a Ga dangling bond (backed by three N) near the interface of Si3N4 on the polar faces of GaN, 0.6 Å into the GaN from interface 1, the Ga face, (0001), of GaN against Si3N4, total charge 0, reaction: among the atoms of Ga-H + HF, a step that breaks Ga-H, Ga-F, Si-F and N-H and forms Ga-F and H-H by DFT (r2SCAN) (remark: one path at one site in one model; not checked against measurements) => relative energy of the initial configuration (zero: neutral passivated defect alone + gaseous HF) -0.80 eV, FS energy vs. lone neutral passivated center and HF(g) -0.34 eV, reaction energy ΔEr with non-interacting reactants and non-interacting products -1.10 eV
Si DB with N_2O backbonding near the Si2N2O/Si(001) interface, 3.5 Å into the amorphous Si2N2O from interface 1, total charge 0, reaction: Si-H + HF → Si-F + H2 by RPBE (remark: one path at one site in one model; not checked against measurements) => relative energy of the initial configuration (zero: neutral passivated defect alone + gaseous HF) 0.56 eV, energy of the transition state with respect to a lone neutral passivated site and a free HF molecule 1.90 eV, reaction energy ΔEr with non-interacting reactants and non-interacting products -0.95 eV
Si dangling bond back-bonded to two Si and one O near the SiO2/Si(001) interface, 1.2 Å into the Si from interface 1, total charge 0, reaction: Si-H + HF → Si-F + H2 by HISS (remark: one path at one site in one model; the reactants have a lower arrangement; not checked against measurements) => relative energy of the initial configuration (zero: neutral passivated defect alone + gaseous HF) 0.11 eV
Si₂O≡Si• centre near the interface of SiO2 on Si0.75Ge0.25(001) pseudomorphically strained to Si, 0.7 Å into the Si0.75Ge0.25 from interface 2, total charge 0, reaction: Si-H + HF → Si-F + H2 by hybrid DFT (HSE06) (remark: one path at one site in one model; an end point may not be fully relaxed; not checked against measurements) => relative energy of the initial configuration (zero: neutral passivated defect alone + gaseous HF) 0.23 eV, energy of the transition state with respect to a lone neutral passivated site and a free HF molecule 1.58 eV, reaction energy ΔEr with non-interacting reactants and non-interacting products -0.88 eV
Si dangling bond with two C back-bonds and one N back-bond near the nitridated SiO2/4H-SiC(11-20) interface, 0.6 Å into the 4H-SiC from interface 1, total charge 0, reaction: Si-H + HF → Si-F + H2 by hybrid DFT (HSE06) (remark: one path at one site in one model; an end point may not be fully relaxed; not checked against measurements) => relative energy of the initial configuration (zero: neutral passivated defect alone + gaseous HF) 0.26 eV, energy of the transition state with respect to a lone neutral passivated site and a free HF molecule 1.55 eV, reaction energy ΔEr with non-interacting reactants and non-interacting products -1.22 eV
Si DB with N_2O backbonding near the Si4O5N2/Si(001) interface, 4.1 Å into the amorphous Si4O5N2 from interface 1, total charge 0, reaction: Si-H + HF → Si-F + H2 by HISS (remark: one path at one site in one model; an end point may not be fully relaxed; not checked against measurements) => relative energy of the initial configuration (zero: neutral passivated defect alone + gaseous HF) -0.19 eV, reaction energy ΔEr with non-interacting reactants and non-interacting products -1.14 eV
silicon dangling bond with two Si neighbors and one O neighbor, near the interface of a HfO2/SiO2 bilayer on Si(001), 0.5 Å into the Si from interface 4, the lower (001) face of Si against SiO2, total charge 0, reaction: among the atoms of Si-H + HF, a step that breaks Si-H, O-H and Hf-F and forms Si-F, Hf-H and H-H by hybrid DFT (HSE06) (remark: one path at one site in one model; the start differs between HSE06 and r2SCAN; not checked against measurements) => relative energy of the initial configuration (zero: neutral passivated defect alone + gaseous HF) -1.81 eV